Calculated properties

| formula | symmetry | case | functional | theoretical direct band gap [eV] | measured |
|---|---|---|---|---|---|
| Au2S | Pn-3m | - | DFT-HSE06 | 2.461 | - |
| tetragonal SnSiO$_{4}$ | No. 82 | -3.6% uniaxial strain along [001] | HSE06@PBE | 5.435 | - |
| vacancy-ordered double perovskite Rb2PtCl6 | Fm-3m | - | DFT-r2SCAN | 2.119 | - |
| tetragonal BaBe$_{2}$N$_{2}$ | No. 140 | - | HSE06@PBE | 2.528 | - |
| 4H-zinc sulfide | - | started as P63mc | HSEsol | 3.374 | band gap 3.85 eV (4H) |
| BaAlGeH | P3m1 | at 4 GPa | DFT-PBEsol | 1.237 | - |
| tetragonal platinum(II) sulfide | No. 131 | at 4 GPa | GW (G0W0 from PBE) | 1.063 | PtS (P42/mmc) at ambient pressure: optical gap 0.8 eV (298 K) |
| zincblende zinc oxide | - | - | PBE0@PBE | 3.160 | band gap 3.27 eV (zinc blende) |